When the Hf(Ga)-Li(Ga) associate in monoclinic Ga₂O₃ (charge +1, spin 1, on the Ga site with 4 O at a mean 1.84 Å and the Ga site with 6 O at a mean 2.00 Å, about C1 symmetry, nucleus: Ga with 6 O at 1.92 to 2.09 Å, 2.02 Å from the atom with the most spin) is calculated with r²SCAN on HSE06 geometries (remark: the isotropic part lacks core polarization; in a test radical the isotropic part was over 25% off the all-electron value), the isotropic hf interaction constant a of ⁶⁹Ga is -32.9 MHz and the anisotropic part (A∥ − a_iso)/2 of the ⁶⁹Ga hyperfine interaction is -0.41 MHz.

We ran PW6B95-D3(BJ)//ωB97X-D3(BJ) on the reactant complex for gas-phase abstraction from RhH(PF₃)₄ by NH₂ to give Rh(PF₃)₄ and NH₃ (doublet) (remark: not checked against measurements) and found that its enthalpy relative to the separated reactants at 298 K is -7.3 kJ/mol.